Simulation summary

Formula; Symmetry; Case; Theory; log₁₀ D*(O) (value or upper bound, 1200 K, 2% O vacancies, MD with a DFT-corrected MLIP) [cm²/s]; Base-10 logarithm of the partial ionic conductivity of oxygen at 1200 K with 2% of O sites unoccupied (value or upper bound) [log₁₀ of S/cm]; Arrhenius activation energy of oxygen diffusivity with 2% of oxygen sites unoccupied from MD simulations using a DFT-corrected machine-learning potential [eV]
Zn₆La₁₀O₂₁; Fmm2, #42; element: O, temperature: 1200, vacancies: 2; PET-MAD corrected by r2SCAN+U, by classical dynamics; -5.60; 0.14; 0.68
pyrochlore Hf₂Y₂O₇; -; element: O, temperature: 1200, vacancies: 2; PET-MAD corrected by r2SCAN+U, by classical dynamics; -7.23; -1.67; 0.83